An N atom (bonded to 2 N, and to Hf of the surface) of intact adsorbed benzotriazole on amorphous HfO₂ surface with OH at an areal density of 6.7 nm⁻² (adsorbate coverage of 0.84 per nm²) was studied in r2SCAN ΔSCF on r2SCAN+rVV10 geometries (remark: not checked against measurements; one small patch, and a learned potential made the glass; less sure, as electrons probably drifted into a level that the hole pulls down), where its core-level N 1s binding-energy shift (relative to N bonded to 2 N in gaseous benzotriazole) equals -0.59 eV and its final-state (screening) part of the N 1s shift (relative to N bonded to 2 N in gaseous benzotriazole) equals -1.40 eV.

A Li-for-In substitution in ZB InP (q = -2, defect density 1×10²⁰ cm⁻³, without phonon-carrier scattering) was studied in HSE06 (partly with r2SCAN force constants) + T-matrix and Boltzmann transport (remark: the same calculation in r2SCAN missed its lab check on dopants that give free carriers; the defect's scattering is probably a little low; the change in the bonds probably reaches beyond the atoms calculated), where its lattice thermal conductivity at 300 K (with only the defect's force-constant change) equals 26.7 W/(m K).

Within harmonic transition-state theory on r2SCAN+rVV10//rev-vdW-DF2, the elementary step *AlCl → *Al + *Cl on W(110) (remark: the same calculation in rev-vdW-DF2 missed its lab check on barriers; DFT didn't follow the whole path) is found to have a log10 of the forward rate constant in s⁻¹ (200 °C) of 6.9, a log10 of the forward rate constant in s⁻¹ (300 °C) of 7.8, a log10 of the forward rate constant in s⁻¹ (400 °C) of 8.5, a log10 of the backward rate constant in s⁻¹ (300 °C, per site at unit coverages) of 6.9 and a log10 of the reaction probability per collision from the gas (300 °C) of 0.0.

the aqueous oxidation of the Ge-Sn bond of GeH2(OH)-SnH3 (a cluster model of GeSn) by HO2⁻ (3 further explicit waters, etchant at 1 mol/L, an alternative to the lowest path found, multistep oxidation) was studied in LC-ωPBE-D3(BJ)/SMD//B3LYP-D4 (remark: this method missed its lab check; rough, as a constrained structure stands in for a saddle), where its Gibbs energy barrier at 25 °C (largest rise from the reactants or any minimum reached first) equals 103.0 kJ/mol.

Within r2SCAN+rVV10 with HSE06 band edges, Ge on S's site in 2H-MoS2 in P63/mmc (remark: a further charge may be stable) is found to have a highest stable charge of 0.00 e and a lowest stable charge of -2 e.

The reaction O-H* + O-GaMe2* → (O)2GaMe* + CH4 (later ligand exchange; following O-H* + GaMe3 → O-GaMe2* + CH4; the grafted Ga is bonded to one O and one OH of the surface) on wurtzite-phase ZnO(0001) ALD starting surface with 5.6 bridging hydroxyls (OH) per nm² (1.08 nm² surface cell) was studied in r2SCAN+rVV10 (remark: the polar slab has an unscreened field), where its zero-point correction to the activation barrier (from an intermediate) equals -0.11 eV.

Within HSE06 (partly with r2SCAN force constants) + T-matrix and Boltzmann transport, Na on In's site in bixbyite In2O3 in Ia-3 (C2-symmetric In site, neutral, 1e20 defects/cm³) (remark: the same calculation in r2SCAN missed its lab check) is found to have a lattice thermal conductivity at 200 K of 16.4 W/(m K), a lattice thermal conductivity at 400 K of 8.11 W/(m K) and a lattice thermal conductivity at 600 K of 5.68 W/(m K).

atomic C adsorbed on Si-terminated C49-TiSi2(021) (axes a < c < b) was studied in rev-vdW-DF2, where its shortest bond from adsorbate C to surface Si equals 1.78 Å and its shortest bond from adsorbate C to surface Ti equals 2.20 Å.

Ru_Ti in a-TiN (mean value over the sites sampled) was studied in PBEsol on r2SCAN geometries (remark: not checked against measurements; a learned potential made the glass), where its substitution energy (against bulk Ru and bulk Ti) equals 2.99 eV.

the surface reaction MoF₅* + H* → MoF₄* + HF* on the Si-terminated (112) surface of tetragonal MoSi₂ was studied in harmonic transition-state theory on r2SCAN+rVV10//rev-vdW-DF2 (remark: the same calculation in rev-vdW-DF2 missed its lab check on barriers; only an estimate, as no saddle converged; further bonds break past the saddle), where its log10 of the forward rate constant in s⁻¹ (200 °C, per site at unit coverages) equals -6.5, its log10 of the forward rate constant in s⁻¹ (300 °C, per site at unit coverages) equals -2.9, its log10 of the forward rate constant in s⁻¹ (400 °C, per site at unit coverages) equals -0.4 and its log10 of the backward rate constant in s⁻¹ (300 °C, per site at unit coverages) equals 6.1.

Within rev-vdW-DF2//r2SCAN+rVV10, the reaction toluidine → C7H8N* + H* (by C-H scission; toluidine = p-toluidine) on bare (0001) face of ruthenium (1.01 nm² supercell) (remark: not checked against measurements) is found to have a reaction energy (from the separated reactants to the adsorbed products) of -3.10 eV.

The band of the O-H stretch of OH bonded to Hf (one mode per cell) at the reacting site after the step Hf-O-H* + HfCl4 → Hf-O-HfCl3* + HCl (earlier: HfCl4 binds at O-H and loses Cl as HCl, then H2O replaces the grafted group's Cl with OH, releasing HCl (three times)) on (101) surface of α-cristobalite SiO₂ with 4.9 Q³ silanols/nm² (cell area 1.6 nm²) was studied in DFT (PBEsol) (remark: not checked against measurements; the product may have lower forms; rough, from few k-points), where its infrared intensity (per cell, summed over both in-plane directions) equals 160 km/mol.

O₃ on the hydroxylated (001) facet of anatase-phase TiO₂ carrying 4.7 terminal OH groups per nm² (associative (non-dissociative) adsorption at 0.78 nm⁻²) was studied in r2SCAN+rVV10 (remark: not checked against measurements; the real surface's reconstruction is left out), where its adsorption energy (negative if bound) equals -0.41 eV.

Within r2SCAN+rVV10, the coincidence interface of Rh(111) with Ti-terminated TiN(111) (commensurate 16:13 interface supercell, rotated 13.9°, TiN strained -0.4%/-0.4%) (remark: not checked against measurements; an idealized interface) is found to have a work of cleaving inside the Rh, leaving its interfacial layer attached of 4.17 J/m².

Within HSE06-D3(BJ)//r2SCAN+rVV10, the etch step (*Si)(*SiH)2Si(OH) + H2O(g) + H2O(g) → (*SiH)2Si(OH)2 + *SiH + H2O(g) (H2O breaking the Si-Si back bond, with a second H2O as the proton's relay) on (110)-oriented silicon in which every top surface atom carries one H atom (1.25 nm² surface cell) (remark: r2SCAN+rVV10 missed its lab check on barriers; a higher saddle may lie on the way) is found to have an activation barrier (from the adsorbed state) of 1.72 eV, a transition-state energy (relative to the separated reactants) of 0.95 eV and a reverse barrier (from the adsorbed products) of 1.72 eV.

Within DFT (r2SCAN), interstitial H (charge 0; as H on metal; nearest metals In at 1.9 Å, Ga at 2.3 Å, In at 2.5 Å, Ga at 2.9 Å and In at 3.1 Å) in indium gallium oxide (amorphous, 1 In per 1 Ga) (remark: not checked against measurements; a learned potential made the glass; the structure isn't a minimum in HSE06; this form is never the stable one in HSE06) is found to have a standard deviation of the whole ESR pattern from In, Ga and H hyperfine splittings of 44.7 mT, a standard deviation of the whole ESR pattern from In, Ga and H hyperfine splittings (without the nucleus that adds most) of 20.0 mT and a participation ratio of the spin (as a share of a cell of about 180 atoms) of 0.028.

Within HISS, substitutional Cl on the O site in amorphous In-Zn-O (In:Zn = 5:1) (mean over sites, Fermi level at the conduction band minimum, against ½Cl₂ and ½O₂) (remark: a learned potential made the glass; not checked against measurements; some sites trap no further electrons) is found to have a formation energy (charge +1) of 1.24 eV.

Within ωB97M-V//ωB97X-D3(BJ), the gas-phase dissociation MoCpF⁺ → MoCp⁺ + F (remark: not checked against measurements) is found to have a dissociation energy at 0 K of 5.56 eV.

Within HSE06 + one-dimensional multiphonon theory, a Hf vacancy in tetragonal HfSiO₄ in I4₁/amd (overall spin moment 1 μB when the defect charge is +1, 0 μB when it is 0) (remark: the carrier changes its orbital on the way; from an extrapolated curve; near or past the s-wave limit, so it only shows fast capture; such values missed their lab check badly, and real capture can be far faster) is found to have a direct multiphonon capture cross-section at 300 K (hole capture at charge 0) of 2.4e-14 cm², a direct multiphonon capture cross-section at 150 K (hole capture at charge 0) of 3.5e-14 cm², a direct multiphonon capture cross-section at 450 K (hole capture at charge 0) of 1.8e-14 cm², a direct multiphonon capture coefficient at 300 K (hole capture at charge 0) of 1.5e-07 cm³/s and an activation energy of the capture cross-section near 300 K (hole capture at charge 0) of -0.02 eV.

Within ωB97M-V//ωB97X-D3(BJ), the reaction TaCl₄(NC₄H₈)⁺(g) → TaCl₃(NC₄H₈)⁺(g) + Cl(g) (ligand: pyrrolidino) (remark: not checked against measurements) is found to have a dissociation energy at 0 K of 1.82 eV.

the Al(CH₃)₃Cl* + TiCl₃* ⟶ Al(CH₃)₂Cl* + Ti(CH₃)Cl₃* step at the Al-terminated γ-TiAl (110) slab was studied in r2SCAN+rVV10//rev-vdW-DF2 (remark: the same calculation in rev-vdW-DF2 missed its lab check; the energy of spin polarization is rev-vdW-DF2's; the saddle is only one stage's, and another may be higher; DFT didn't follow the whole path; the slab's lower magnetic state isn't used), where its activation barrier from the separately adsorbed reactants equals 0.03 eV.

Within r2SCAN+rVV10, polar o-HfO₂ with 6.25% of the cations replaced by Ti (biaxially strained (-1%) (111) film, single Hf₃₀Ti₂O₆₄ SQS, coherent polarization reversal, O-crossing path through Pbcm (cation planes traversed)) is found to have a volume per cation site (at the transition state) of 31.91 Å³ and a theoretical band gap (at the transition state) of 3.54 eV.

Within r2SCAN+rVV10, Ag single atom + V_Se(top) in free-standing InSe monolayer (adsorption from the upper side, relaxed) is found to have a Bader charge of Ag of -0.20 e, a Hirshfeld moment of Ag of 0.18 μB, a net spin moment of 1 μB and a shortest Ag-In distance of 2.69 Å.

Within ωB97M-V//ωB97X-D3(BJ), the gas-phase dissociative ionization e⁻ + Rh(Me-amd)(C2H4) → Rh(Me-amd) + C2H4⁺ + 2 e⁻ (Me-amd: N,N'-dimethylacetamidinato) (remark: not checked against measurements; a ground state's spin is unsure) is found to have a thermochemical threshold energy at 0 K of 12.10 eV.